Relaxed structures from a DFT study of CH3CH(CH3)NCCH3 adsorbed on Al/Cu-terminated θ-CuAl2(101)

They can include metastable forms and reference structures, such as a clean host or a free molecule. Learned potentials proposed many of the starting structures, and made any amorphous part.

A slab (Al48C5Cu24H10N), relaxed in rev-vdW-DF2 with the first 30 atoms held:
88
Lattice="12.0884 0 0 -3.0221 11.6434 0 0 0 25" pbc="T T F"
Al 3.979 2.763 6
Al 10.023 2.763 6
Al 0.957 6.644 6
Al 7.001 6.644 6
Al -2.065 10.525 6
Al 3.979 10.525 6
Cu 0 1.254 6.348
Cu 6.044 1.254 6.348
Cu 3.022 5.135 6.348
Cu 9.066 5.135 6.348
Cu 0 9.016 6.348
Cu 6.044 9.016 6.348
Al 0.957 3.626 6.696
Al 7.001 3.626 6.696
Al 3.979 7.507 6.696
Al 10.023 7.507 6.696
Al 0.957 11.388 6.696
Al 7.001 11.388 6.696
Al 2.065 1.235 7.896
Al 8.11 1.235 7.896
Al -0.957 5.116 7.896
Al 5.088 5.116 7.896
Al 2.065 8.997 7.896
Al 8.11 8.997 7.896
Cu 3.022 3.607 8.244
Cu 9.066 3.607 8.244
Cu 0 7.488 8.244
Cu 6.044 7.488 8.244
Cu 3.022 11.369 8.244
Cu 9.066 11.369 8.244
Al 5.057 2.078 8.597
Al 11.1 2.063 8.606
Al 2.056 5.973 8.584
Al 8.088 5.96 8.583
Al 5.06 9.841 8.585
Al -0.961 9.853 8.59
Al 0.94 3.596 9.68
Al 7.01 3.572 9.738
Al 10.027 7.448 9.744
Al 3.997 7.442 9.754
Al 0.995 11.333 9.77
Al 7 11.314 9.757
Cu 9.026 2.032 10.147
Cu -0.024 5.927 10.129
Cu 6.024 5.915 10.137
Cu 3.01 9.793 10.149
Cu 9.049 9.801 10.137
Cu 3.006 2.032 10.188
Al 0.976 0.496 10.532
Al 3.993 4.328 10.523
Al 10.016 4.387 10.49
Al 0.99 8.216 10.468
Al 6.996 8.253 10.501
Al 6.897 0.523 10.587
Al 11.118 2.034 11.636
Al 8.061 5.876 11.649
Al -1.016 9.666 11.628
Al 5.036 9.764 11.633
Al 1.996 5.839 11.669
Al 4.982 2.045 11.827
Cu 3.058 0.28 12.044
Cu 9.087 0.434 12.024
Cu -0.028 4.334 12.004
Cu 6.091 4.322 12.031
Cu 3.065 8.126 12.024
Cu 9.058 8.179 12.029
Al 1.829 2.831 12.227
Al 7.737 2.555 12.324
Al -1.367 6.416 12.337
Al 4.69 6.358 12.34
Al 1.623 10.094 12.346
Al 7.688 10.269 12.332
C 3.999 1.66 13.591
N 2.75 2.115 13.793
H 5.778 0.747 14.383
H 0.14 1.461 14.432
C 4.822 1.15 14.749
H 1.24 0.115 14.827
H 0.923 3.909 14.848
C 0.923 1.125 15.13
C 2.105 2.095 15.135
H 4.321 0.36 15.331
H 5.055 1.984 15.436
C 1.694 3.515 15.528
H 2.556 4.198 15.503
H 2.845 1.737 15.864
H 0.479 1.067 16.135
H 1.281 3.511 16.548

A slab (Al48C5Cu24H10N), relaxed in rev-vdW-DF2 with the first 30 atoms held:
88
Lattice="12.0884 0 0 -3.0221 11.6434 0 0 0 25" pbc="T T F"
Al 3.979 2.763 6
Al 10.023 2.763 6
Al 0.957 6.644 6
Al 7.001 6.644 6
Al -2.065 10.525 6
Al 3.979 10.525 6
Cu 0 1.254 6.348
Cu 6.044 1.254 6.348
Cu 3.022 5.135 6.348
Cu 9.066 5.135 6.348
Cu 0 9.016 6.348
Cu 6.044 9.016 6.348
Al 0.957 3.626 6.696
Al 7.001 3.626 6.696
Al 3.979 7.507 6.696
Al 10.023 7.507 6.696
Al 0.957 11.388 6.696
Al 7.001 11.388 6.696
Al 2.065 1.235 7.896
Al 8.11 1.235 7.896
Al -0.957 5.116 7.896
Al 5.088 5.116 7.896
Al 2.065 8.997 7.896
Al 8.11 8.997 7.896
Cu 3.022 3.607 8.244
Cu 9.066 3.607 8.244
Cu 0 7.488 8.244
Cu 6.044 7.488 8.244
Cu 3.022 11.369 8.244
Cu 9.066 11.369 8.244
Al 5.057 2.078 8.597
Al 11.1 2.063 8.605
Al 2.056 5.974 8.584
Al 8.088 5.96 8.583
Al 5.06 9.842 8.585
Al -0.96 9.853 8.591
Al 0.939 3.597 9.679
Al 7.01 3.572 9.738
Al 10.027 7.449 9.744
Al 3.997 7.441 9.754
Al 0.996 11.333 9.771
Al 7.001 11.314 9.757
Cu 9.025 2.033 10.147
Cu -0.024 5.928 10.129
Cu 6.024 5.915 10.137
Cu 3.01 9.793 10.149
Cu 9.05 9.802 10.137
Cu 3.006 2.032 10.188
Al 0.977 0.496 10.534
Al 3.993 4.328 10.522
Al 10.015 4.388 10.49
Al 0.989 8.217 10.468
Al 6.996 8.254 10.502
Al 6.898 0.522 10.586
Al 11.118 2.035 11.634
Al 8.061 5.877 11.649
Al -1.017 9.668 11.63
Al 5.037 9.764 11.633
Al 1.995 5.84 11.668
Al 4.982 2.043 11.824
Cu 3.059 0.281 12.046
Cu 9.087 0.435 12.024
Cu -0.029 4.335 12.004
Cu 6.09 4.322 12.031
Cu 3.065 8.126 12.024
Cu 9.058 8.18 12.029
Al 1.833 2.839 12.226
Al 7.738 2.556 12.324
Al -1.367 6.417 12.337
Al 4.69 6.358 12.34
Al 1.624 10.096 12.347
Al 7.69 10.271 12.333
C 4 1.668 13.592
N 2.755 2.132 13.794
H 5.778 0.756 14.385
H 0.107 1.65 14.463
H 1.123 0.23 14.832
C 4.824 1.164 14.751
H 1.059 4.033 14.862
C 0.878 1.256 15.145
C 2.12 2.146 15.141
H 4.322 0.377 15.336
H 5.061 1.999 15.434
C 1.807 3.59 15.539
H 2.712 4.215 15.507
H 2.841 1.737 15.862
H 0.445 1.22 16.156
H 1.4 3.613 16.56

A slab (Al48C5Cu24H10N), relaxed in rev-vdW-DF2 with the first 30 atoms held:
88
Lattice="12.0884 0 0 -3.0221 11.6434 0 0 0 25" pbc="T T F"
Al 3.979 2.763 6
Al 10.023 2.763 6
Al 0.957 6.644 6
Al 7.001 6.644 6
Al -2.065 10.525 6
Al 3.979 10.525 6
Cu 0 1.254 6.348
Cu 6.044 1.254 6.348
Cu 3.022 5.135 6.348
Cu 9.066 5.135 6.348
Cu 0 9.016 6.348
Cu 6.044 9.016 6.348
Al 0.957 3.626 6.696
Al 7.001 3.626 6.696
Al 3.979 7.507 6.696
Al 10.023 7.507 6.696
Al 0.957 11.388 6.696
Al 7.001 11.388 6.696
Al 2.065 1.235 7.896
Al 8.11 1.235 7.896
Al -0.957 5.116 7.896
Al 5.088 5.116 7.896
Al 2.065 8.997 7.896
Al 8.11 8.997 7.896
Cu 3.022 3.607 8.244
Cu 9.066 3.607 8.244
Cu 0 7.488 8.244
Cu 6.044 7.488 8.244
Cu 3.022 11.369 8.244
Cu 9.066 11.369 8.244
Al 5.052 2.077 8.593
Al 11.119 2.069 8.609
Al 2.057 5.978 8.589
Al 8.093 5.959 8.594
Al 5.085 9.843 8.589
Al -0.952 9.857 8.591
Al 0.938 3.602 9.694
Al 7.01 3.558 9.756
Al 4.006 7.439 9.755
Al 10.031 7.458 9.752
Al 0.963 11.338 9.819
Al 7.018 11.322 9.767
Cu -0.025 5.939 10.116
Cu 6.036 5.914 10.142
Cu 3.029 9.786 10.127
Cu 9.06 9.809 10.141
Cu 9.063 2.044 10.15
Cu 2.991 2.056 10.196
Al 0.996 0.503 10.547
Al 7.043 0.47 10.5
Al 3.986 4.367 10.518
Al 10.009 4.398 10.491
Al 1.001 8.23 10.473
Al 7.011 8.255 10.51
Al 5.091 1.989 11.588
Al 11.14 2.035 11.644
Al -0.964 9.724 11.585
Al 1.991 5.863 11.658
Al 8.059 5.885 11.668
Al 5.049 9.755 11.656
Cu 9.113 0.434 12.039
Cu 6.076 4.297 12.039
Cu -0.037 4.355 11.985
Cu 3.067 8.144 12.028
Cu 9.091 8.2 12.033
Cu 3.089 0.396 12.129
Al 7.737 2.526 12.346
Al 1.848 2.883 12.275
Al -1.361 6.424 12.34
Al 4.712 6.385 12.341
Al 1.713 10.201 12.315
Al 7.719 10.28 12.346
C 2.673 1.073 13.926
N 2.3 2.328 14.055
H 2.082 5.033 14.6
H -0.126 10.783 14.846
H -0.003 3.571 14.911
C 2.82 0.193 15.139
H 3.686 4.396 15.052
C 2.621 4.406 15.327
C 2.044 2.993 15.358
H 3.753 0.452 15.672
H 0.137 1.968 15.673
C 0.546 2.99 15.668
H 1.986 0.309 15.85
H 2.576 2.42 16.133
H 2.52 4.876 16.316
H 0.364 3.444 16.653

A slab (Al48C5Cu24H10N), relaxed in rev-vdW-DF2 with the first 30 atoms held:
88
Lattice="12.0884 0 0 -3.0221 11.6434 0 0 0 25" pbc="T T F"
Al 3.979 2.763 6
Al 10.023 2.763 6
Al 0.957 6.644 6
Al 7.001 6.644 6
Al -2.065 10.525 6
Al 3.979 10.525 6
Cu 0 1.254 6.348
Cu 6.044 1.254 6.348
Cu 3.022 5.135 6.348
Cu 9.066 5.135 6.348
Cu 0 9.016 6.348
Cu 6.044 9.016 6.348
Al 0.957 3.626 6.696
Al 7.001 3.626 6.696
Al 3.979 7.507 6.696
Al 10.023 7.507 6.696
Al 0.957 11.388 6.696
Al 7.001 11.388 6.696
Al 2.065 1.235 7.896
Al 8.11 1.235 7.896
Al -0.957 5.116 7.896
Al 5.088 5.116 7.896
Al 2.065 8.997 7.896
Al 8.11 8.997 7.896
Cu 3.022 3.607 8.244
Cu 9.066 3.607 8.244
Cu 0 7.488 8.244
Cu 6.044 7.488 8.244
Cu 3.022 11.369 8.244
Cu 9.066 11.369 8.244
Al 5.086 2.088 8.597
Al 11.108 2.08 8.587
Al 2.043 5.955 8.617
Al 8.082 5.958 8.589
Al -0.978 9.838 8.582
Al 5.078 9.857 8.58
Al 10.027 7.45 9.739
Al 3.986 7.483 9.694
Al 0.955 11.324 9.738
Al 0.953 3.556 9.763
Al 7.032 3.575 9.788
Al 7.02 11.326 9.752
Cu 3.002 2.035 10.14
Cu 9.055 2.034 10.139
Cu -0.05 5.911 10.149
Cu 2.998 9.806 10.132
Cu 9.044 9.797 10.135
Cu 6.051 5.905 10.178
Al 0.949 0.491 10.501
Al 7.031 0.457 10.463
Al 3.978 4.361 10.501
Al 7.007 8.208 10.53
Al 0.95 8.265 10.485
Al 9.892 4.413 10.601
Al 5.025 1.885 11.639
Al 11.073 2.006 11.627
Al -1.002 9.759 11.639
Al 2.001 5.899 11.667
Al 5.024 9.724 11.657
Al 7.964 5.96 11.89
Cu 3.006 0.417 12.031
Cu 9.106 0.371 12.018
Cu -0.003 4.31 12.032
Cu 2.987 8.213 12.007
Cu 9.112 8.213 12.025
Cu 5.991 4.153 12.06
Al 4.704 6.533 12.181
Al 7.67 2.352 12.321
Al 1.634 2.507 12.341
Al -1.355 6.428 12.322
Al 7.705 10.242 12.337
Al 1.656 10.306 12.329
N 7.028 5.622 13.649
C 5.7 5.704 13.735
H 8.914 5.092 14.274
C 7.96 5.333 14.784
H 3.858 5.636 14.834
H 8.495 7.442 14.912
C 4.92 5.4 14.988
H 7.27 3.28 15.096
H 4.989 4.333 15.253
C 8.182 6.623 15.577
C 7.628 4.139 15.681
H 5.277 5.986 15.85
H 7.269 6.933 16.106
H 8.553 3.829 16.191
H 8.974 6.46 16.323
H 6.886 4.377 16.453

A slab (Al48C5Cu24H10N), relaxed in rev-vdW-DF2 with the first 30 atoms held:
88
Lattice="12.0884 0 0 -3.0221 11.6434 0 0 0 25" pbc="T T F"
Al 3.979 2.763 6
Al 10.023 2.763 6
Al 0.957 6.644 6
Al 7.001 6.644 6
Al -2.065 10.525 6
Al 3.979 10.525 6
Cu 0 1.254 6.348
Cu 6.044 1.254 6.348
Cu 3.022 5.135 6.348
Cu 9.066 5.135 6.348
Cu 0 9.016 6.348
Cu 6.044 9.016 6.348
Al 0.957 3.626 6.696
Al 7.001 3.626 6.696
Al 3.979 7.507 6.696
Al 10.023 7.507 6.696
Al 0.957 11.388 6.696
Al 7.001 11.388 6.696
Al 2.065 1.235 7.896
Al 8.11 1.235 7.896
Al -0.957 5.116 7.896
Al 5.088 5.116 7.896
Al 2.065 8.997 7.896
Al 8.11 8.997 7.896
Cu 3.022 3.607 8.244
Cu 9.066 3.607 8.244
Cu 0 7.488 8.244
Cu 6.044 7.488 8.244
Cu 3.022 11.369 8.244
Cu 9.066 11.369 8.244
Al 5.051 2.077 8.593
Al 11.12 2.07 8.609
Al 2.058 5.979 8.588
Al 8.093 5.959 8.594
Al 5.085 9.842 8.589
Al -0.952 9.856 8.591
Al 0.938 3.604 9.693
Al 7.009 3.558 9.756
Al 4.006 7.438 9.756
Al 10.03 7.458 9.752
Al 0.964 11.338 9.819
Al 7.018 11.322 9.766
Cu 9.062 2.043 10.15
Cu -0.026 5.94 10.116
Cu 6.035 5.913 10.142
Cu 3.03 9.785 10.125
Cu 9.06 9.81 10.141
Cu 2.99 2.055 10.197
Al 0.997 0.501 10.546
Al 7.042 0.47 10.5
Al 3.986 4.366 10.519
Al 10.006 4.399 10.49
Al 1.002 8.229 10.473
Al 7.011 8.255 10.51
Al 5.09 1.989 11.59
Al 11.137 2.034 11.642
Al -0.963 9.723 11.585
Al 1.99 5.86 11.658
Al 8.057 5.886 11.669
Al 5.048 9.755 11.655
Cu 9.112 0.434 12.039
Cu 6.075 4.296 12.04
Cu -0.041 4.356 11.982
Cu 3.068 8.143 12.028
Cu 9.091 8.2 12.034
Cu 3.094 0.394 12.13
Al 7.736 2.525 12.346
Al 1.829 2.865 12.274
Al -1.362 6.423 12.34
Al 4.707 6.379 12.343
Al 1.716 10.199 12.314
Al 7.717 10.279 12.346
C 2.673 1.064 13.928
N 2.272 2.31 14.056
H 1.962 5.007 14.609
H -0.073 10.78 14.849
H -0.074 3.479 14.9
C 2.837 0.187 15.141
H 3.583 4.422 15.072
C 2.516 4.395 15.338
C 1.987 2.964 15.359
H 3.754 0.476 15.685
H 0.112 1.875 15.65
C 0.487 2.909 15.657
H 1.992 0.276 15.843
H 2.532 2.406 16.136
H 2.391 4.857 16.328
H 0.282 3.349 16.644
